Computed values

Q: What does PET-MAD-S 1.6 (machine-learned potential) give for Hf2NbIrO8 (space group Cmm2)?
A: The lowest optical phonon at the zone centre (negative if imaginary) is 57.50 cm⁻¹, the mean lattice thermal conductivity at 300 K is 8.333 W/(m K) and the mean lattice thermal conductivity at 300 K with a single isotope of each element is 8.353 W/(m K).